Al₅P₃As₂ (112̄0) surface in R3m, 7.9 Å film by PET-OMat-S+D3(BJ) (machine-learned potential) → surface energy σ 1.04 J/m²
WSiC2 in P3m1, neutral C-on-W antisite (site 2 of 2), 32-atom cell, from the pure elements by PBEsol → ΔE_f 1.94 eV
Al₃Ni₂ in R3̄m by PET-OMat-S (machine-learned potential) → formation enthalpy -0.35 eV/atom [observed: Al3Ni2 (P-3m1): formation enthalpy -67.5 kcal/mol (298 K)]
Zn₂SeTe in P2, iodine on the tellurium site (site 1 of 2), 1 in 6 by PET-MAD-S 1.6 (machine-learned potential) → substitutional energy 0.19 eV
SnGeSi in P1 by PBEsol (remark: doubtful: the k-points may have missed a band edge, or a crossing of bands) → theoretical E_LUMO − E_HOMO 0.031 eV
TiNiSi₂ in Pmmn by PBEsol → unit cell dimension a 3.843 angstrom, b-axis lattice constant 5.594 angstrom, unit-cell edge length c 4.844 angstrom
Hg6Si2O7 in C2/m, Cd substituting for Hg (site 2 of 2), 16.7% Cd by HSE06@PBE → theoretical largest gap near E_F 1.762 eV, theoretical E_LUMO − E_HOMO 1.762 eV
NaHS (100) surface in P2₁/m, 11.3 Å film by r²SCAN → slab thickness between the outermost nuclei 9.614 angstrom, minimum nearest-neighbour distance 1.345 angstrom
fluorite-type CoSi₂, palladium on the cobalt site, 1 in 8 by PBEsol → density of electronic states g(E) within roughly 0.4 eV on either side of the Fermi level 0.320 states/eV per atom
ZrTiSi₂ in Pmn2₁ by RPBE → density of electronic states g(E) within roughly 0.4 eV on either side of the Fermi level 0.365 states/eV per atom
Na₃SbSe₃S in R3m by PBE → polycrystalline longitudinal sound velocity 2.694 km/s, transverse acoustic velocity v_T in polycrystalline form 1.309 km/s, θ_D^el 146.8 K
layered LiTiO₂ in R3̄m by PBEsol → unit cell dimension a 2.878 angstrom, unit-cell edge length c 14.82 angstrom
bronze-phase TiO₂ (001) surface, 12.5 Å film by PBEsol → surface energy σ 0.56 J/m² [observed: TiO2 (rutile, P42/mnm): mean surface energy 2.2 J/m² (calorimetry)]
RbAuI₃ (100) surface in C2/m, 17.6 Å film by MACE-MPA-0 (machine-learned potential) → surface energy σ 0.09 J/m²
La4S5O in Cm by MACE-MPA-0 (machine-learned potential) → Hill shear modulus 21.40 GPa, VRH Young's modulus 57.28 GPa, ν_H 0.339, polycrystalline longitudinal sound velocity 4.313 km/s, transverse acoustic velocity v_T in polycrystalline form 2.130 km/s, θ_D^el 241.0 K
NiO in R-3m, neutral Ni vacancy, 28-atom cell, Ni-rich by PBEsol → ΔE_f -0.07 eV
Sc₃In₂N₅ in C2/m, lead on the indium site, 1 in 6 by HSE06 → theoretical largest gap near E_F 0.993 eV, theoretical E_LUMO − E_HOMO 0.277 eV, cell spin magnetic moment 1 μ_B, highest spin magnetic moment among all atomic sites 0.157 μ_B
rock-salt NaF (001) surface, 7.0 Å film by HSE06@PBE → E_vac − E_CBM 0.99 eV
chalcopyrite CuGaSe₂ (110) surface, 10.0 Å film by CHGNet 0.3.0 (machine-learned potential) → surface energy σ 0.23 J/m²
Al4Hf2C5 in R-3m, neutral C vacancy (next to 6 Hf), 33-atom cell by PBE → average outward breathing displacement of the defect's nearest neighbours 0.112 angstrom, greatest distance moved by any host atom 0.117 angstrom
In5P3As2 in Cm by PBE+D3 → theoretical E_LUMO − E_HOMO 0.174 eV
Sn₄Ge₃ (001) surface in C2/m, 12.1 Å film by PBEsol → WF 4.25 eV
InCu₃O₂ in R3̄m, zinc on the copper site, 1 in 12 by PBE → density of electronic states g(E) within roughly 0.4 eV on either side of the Fermi level 0.174 states/eV per atom
Ca₂Ti₂O₅S in Amm2 by r2SCAN+rVV10 → formation enthalpy -3.19 eV/atom